Computed values

Q: What does PBEsol ΔSCF on r²SCAN+rVV10 geometries give for an O atom (bonded to C and Si, and to Zn of the surface) of intact adsorbed Si(OEt)4 on bare, unpassivated amorphous InGaZnO4 (θ = 0.86 nm⁻²) (remark: not checked against measurements; one small patch, and a learned potential made the glass; at best metastable, as a reacted form is lower)?
A: The ΔBE(O 1s) vs. O bonded to C and Si in TEOS(g) is 0.59 eV.